Simulation summary

Formula; Space group; Case; Method; Remark; Result
magnesium monoxide (MgO); Fm3̄m; Hᵢ-v(Mg), charge 0, spin 1/2, about C4v symmetry, nucleus: Mg with 6 O at 2.01 to 2.23 Å, 2.23 Å from the atom with the most spin; DD-PBE0 on HSE06 geometries; HSE06, which gave the structure, may spread the hole too far; "²⁵Mg quadrupolar coupling constant CQ 7.18 MHz; spin-up minus spin-down electron count in the atom's Voronoi cell 0.010 electrons"
4H-carborundum; P6₃mc; Hᵢ-Mg(Si), 4H polytype, charge 0, spin 1/2, on the quasi-cubic site of Si, about C1 symmetry, nucleus: Mg with 1 H at 1.75 Å and 5 C at 2.00 to 2.60 Å, part of the defect, 2.07 Å from the atom with the most spin; PBEsol on HSE06 geometries; the sign means little, as η is near 1; ²⁵Mg quadrupolar coupling constant CQ -20.0 MHz
α-quartz silicon(IV) oxide; -; N(O)-Mg(Si), charge 0, spin 1/2, about C1 symmetry, nucleus: Mg with 3 O at 1.84 to 2.30 Å and 1 N at 2.10 Å, part of the defect, 2.1 Å from the atom with the most spin; r2SCAN on HSE06 geometries; -; "²⁵Mg quadrupolar coupling constant CQ -21.2 MHz; spin-up minus spin-down electron count in the atom's Voronoi cell -0.001 electrons"